Computed values

rev-vdW-DF2 run on chd adsorbed on Mo(110) precovered with 8.0 Cl per nm², 1.12 nm² cell, chd: 1,3-cyclohexadiene (remark: this method missed its lab check on clean surfaces) finished: energy of adsorption (negative = exothermic) = -0.39 eV
harmonic transition-state theory on rev-vdW-DF2 run on RhCl(CO)2* + Si* → Rh(CO)2* + SiCl* on Rh(211) (3.7 Si/nm² precoverage), 1.07 nm² cell (remark: this method missed its lab check on clean surfaces' barriers; a bond is so stretched that an adsorbate may be little more than its pieces; a ligand is bound by another atom than usual; an adsorbed state may be short-lived; it may split as it lands; may be too fast, as any rise to the separated fragments isn't counted) finished: lg(kf/s⁻¹) at 200 °C, site-normalised, unit coverages = 5.4, lg(kf/s⁻¹) at 300 °C, site-normalised, unit coverages = 6.7, lg(kf/s⁻¹) at 400 °C, site-normalised, unit coverages = 7.6